Cu₂CdGeO₄ (No. 164) / MACE-MPA-0 (machine-learned potential) / cell volume per atom 13.5 Å3/atom
TeMoS6 (P4/mmm), at 4 GPa / DFT (PBEsol) / cell length a 4.739 Å / cell parameter along the c axis 9.548 Å / crystallographic density Dx 3.221 g/cm^3 / average distance from each atom to its closest neighbor 2.326 Å / average Te-site bond length (6 nearest neighbors) 2.420 Å